Task: estimate the DFT (r2SCAN) result for interfacial diffusion of B at the Ru(0001)/TiN(111) coincidence interface with N-terminated TiN (matched at 16:13 surface cells, rotated by 13.9°, TiN strained by 0.3% and 0.3%) (remark: this method missed its lab check; an idealized interface).
Answer: migration barrier of the interstitial B (along [2-1-10]) 1.41 eV and migration barrier of the interstitial B (along [01-10]) 1.41 eV

Task: estimate the RPBE result for diffusive transport of boron along the Σ3[1-10](111) symmetric tilt GB in iridium (fcc) (remark: the same calculation in r2SCAN missed its lab check).
Answer: migration barrier of the interstitial B (along [1-10]) 1.67 eV and migration barrier of the interstitial B (along [11-2]) 1.67 eV

Task: estimate the DFT-PBEsol result for B diffusion in bulk Cu (remark: the same calculation in r2SCAN missed its lab check).
Answer: migration barrier of the interstitial B 0.98 eV

Task: estimate the DFT-PBEsol result for B diffusion along the coincidence interface of Cu(111) with N-terminated WC-type TaN(0001) (matched at 4:3 surface cells, rotated by 30°, TaN strained by -0.6% and -0.6%) (remark: the same calculation in r2SCAN missed its lab check; an idealized interface).
Answer: migration barrier of the interstitial B (along [-101]) 1.16 eV and migration barrier of the interstitial B (along [1-21]) 1.16 eV